Task: estimate the DFT-PBE result for hexagonal CdS (+1.6% biaxial strain parallel to (0001)).
Answer: energy relative to the unstrained cell 3.204 meV/atom and mean in-plane stress, positive in tension 1.393 GPa

Task: estimate the DFT-PBEsol result for PbSnSSe (No. 160) (-1.6% biaxial strain parallel to (0001)).
Answer: energy relative to the unstrained cell 3.533 meV/atom and mean in-plane stress, positive in tension -1.316 GPa

Q: What does PET-OMat-S (machine-learned potential) give for orthorhombic LaScO3 (No. 62) (under uniaxial strain of +1.5% in the [001] direction)?
A: The energy relative to the unstrained cell is 1.932 meV/atom and the uniaxial stress, positive in tension is 3.084 GPa.

Q: What does PET-OMat-S (machine-learned potential) give for CoPdNi2Ge4 (No. 6) (-1.2% biaxial strain parallel to (001))?
A: The energy relative to the unstrained cell is 2.416 meV/atom and the mean in-plane stress, positive in tension is -2.283 GPa.

Q: What does SevenNet-0+D3(BJ) (machine-learned potential) give for ScGaAlInO6 (No. 146) (ε = +1.5% along [0001], all other strain components zero)?
A: The energy relative to the unstrained cell is 1.945 meV/atom and the uniaxial stress, positive in tension is 3.869 GPa.

Task: estimate the WC result for ordered Mg0.25Zn0.75O (No. 38) (under uniaxial strain of -3% in the [010] direction).
Answer: energy relative to the unstrained cell 3.219 meV/atom and uniaxial stress, positive in tension -2.864 GPa

Q: What does GFN1-xTB (tight binding) give for ordered Ga0.5Al0.5P (No. 115) (-2.4% biaxial strain parallel to (100))?
A: The energy relative to the unstrained cell is 11.16 meV/atom and the mean in-plane stress, positive in tension is -3.513 GPa.

Q: What does DFT-PBE give for Hf3NbO8 (I-42m) (-1.5% uniaxial strain along [001])?
A: The energy relative to the unstrained cell is 2.358 meV/atom and the uniaxial stress, positive in tension is -4.144 GPa.

Task: estimate the PET-OMat-S (machine-learned potential) result for ordered In0.5Ga0.5N (No. 8) (ε = +3% along [001], all other strain components zero).
Answer: energy relative to the unstrained cell 9.887 meV/atom and uniaxial stress, positive in tension 7.537 GPa

Q: What does DFT-PBEsol give for CaBe2As2 (No. 164) (under uniaxial strain of +1% in the [0001] direction)?
A: The energy relative to the unstrained cell is 0.685 meV/atom and the uniaxial stress, positive in tension is 1.333 GPa.

Task: estimate the DFT-r2SCAN result for a free-standing 2D crystal of In6Se5S (ε = +2% along the shortest lattice translation, zero transverse strain).
Answer: energy relative to the unstrained cell 2.471 meV/atom and uniaxial stress, positive in tension 1.115 N/m

Task: estimate the DFT-PBEsol result for InAlN2 (Cm) (-2.25% uniaxial strain along [010]).
Answer: energy relative to the unstrained cell 4.669 meV/atom and uniaxial stress, positive in tension -5.136 GPa

Q: What does DFT-PBEsol give for YNbO4 (P2/c) (+2% biaxial strain in the (010) plane)?
A: The energy relative to the unstrained cell is 9.093 meV/atom and the mean in-plane stress, positive in tension is 6.074 GPa.

Task: estimate the PET-OMat-S (machine-learned potential) result for In2GaAl3N6 (Cm) (-0.75% biaxial strain in the (001) plane).
Answer: energy relative to the unstrained cell 1.397 meV/atom and mean in-plane stress, positive in tension -2.366 GPa

Q: What does DFT-PBEsol give for θ-Al2O3 (C2/m) (-1.2% uniaxial strain along [001])?
A: The energy relative to the unstrained cell is 1.304 meV/atom and the uniaxial stress, positive in tension is -3.480 GPa.

Q: What does PET-MAD-S 1.6 (machine-learned potential) give for a free-standing 2D crystal of NbSe2 (biaxial in-plane strain ε = -2.4%)?
A: The energy relative to the unstrained cell is 12.07 meV/atom and the mean in-plane stress, positive in tension is -2.351 N/m.

Task: estimate the MACE-MPA-0 (machine-learned potential) result for Sc5N4P (No. 166) (+4.5% biaxial strain parallel to (11-20)).
Answer: energy relative to the unstrained cell 49.76 meV/atom and mean in-plane stress, positive in tension 12.88 GPa

Q: What does DFT-PBE give for NiPt3Pd2Au2 (No. 42) (+2.25% biaxial strain parallel to (010), zero out-of-plane strain) (remark: doubtful)?
A: The energy relative to the unstrained cell is 20.03 meV/atom.

Task: estimate the DFT (LDA) result for Mg5In (No. 189) (under uniaxial strain of -0.75% in the [0001] direction).
Answer: energy relative to the unstrained cell -0.018 meV/atom and uniaxial stress, positive in tension -0.223 GPa

Q: What does DFT-PBEsol give for Ba3HfTi2O9 (No. 38) (under uniaxial strain of +2.4% in the [001] direction)?
A: The energy relative to the unstrained cell is 4.181 meV/atom and the uniaxial stress, positive in tension is 4.345 GPa.

Task: estimate the DFT-PBEsol result for Hf2ZrNbO8 (Amm2) (-0.75% uniaxial strain along [100]).
Answer: energy relative to the unstrained cell 0.531 meV/atom and uniaxial stress, positive in tension -1.935 GPa

Q: What does rigid-ion Morse (force field) give for MgZnO2 (R3m) (+1% biaxial strain in the (10-10) plane)?
A: The energy relative to the unstrained cell is 1.187 meV/atom and the mean in-plane stress, positive in tension is 1.600 GPa.

Task: estimate the DFT-PBEsol result for Co3InPbS2 (No. 166) (-4.5% biaxial strain parallel to (0001)).
Answer: energy relative to the unstrained cell 59.56 meV/atom and mean in-plane stress, positive in tension -14.91 GPa

Q: What does PET-OMAD-S (machine-learned potential) give for HfSe2 (No. 14) (-2% biaxial strain parallel to (100))?
A: The energy relative to the unstrained cell is 7.074 meV/atom and the mean in-plane stress, positive in tension is -2.619 GPa.